formula	symmetry	system	method	remark	b(⁹¹Zr) (axial hf coupling, A∥ = a + 2b) [MHz]
monoclinic ZrO$_{2}$	No. 14	Ta replacing Zr neighboring an O vacancy (TaZr–VO), charge 0, spin 1/2, on the O site with 4 Zr at a mean 2.21 Å, about C1 symmetry, nucleus: Zr with 7 O at 2.05 to 2.27 Å, 3.42 Å from the atom with the most spin	DD-PBE0 on HSE06 geometries	hardly checked against measurements for such a metal; the isotropic part lacks core polarization	0.40
HfZrO4	Pc	Al on Hf's site next to Si on Hf's site, polar orthorhombic phase, Hf and Zr in alternate (001) planes, charge 0, spin 1/2, about C1 symmetry, nucleus: Zr with 7 O at 2.05 to 2.32 Å, 3.44 Å from the atom with the most spin	PBEsol on HSE06 geometries	a lower, rearranged state exists; the isotropic part lacks core polarization	-0.47